Calculated properties

[rev-vdW-DF2] the reaction MoI4(g) → Mo(s) + 2 I2(g) (remark: this method missed its lab check, putting depositions too far uphill): reaction energy (electronic) = 0.98 eV, free energy of reaction, ΔG_r, at 200 °C and a partial pressure of 1 bar for each gas = 0.48 eV, free energy of reaction, ΔG_r, at 300 °C and a partial pressure of 1 bar for each gas = 0.39 eV, free energy of reaction, ΔG_r, at 400 °C and a partial pressure of 1 bar for each gas = 0.29 eV